Calculated properties

DFT-LDA predicts that Ni₄Ti₄GeSi₃ in Pm, #6 (uniaxial [100] strain of -0.5%) has a D(E) averaged from about 0.4 eV below to about 0.4 eV above EF of 0.537 states/eV per atom.